DFT results

According to r2SCAN meta-GGA, ZrFe₄Pt intermetallic (F4̄3m, #216) has a largest atom-resolved magnetic moment of 2.68 μ_B, a volume magnetization μ0M of 1.38 T, an abs(P(EF)) of 63 % and an energy change from FM to the most stable non-FM ordering of 110.1 meV per magnetic atom.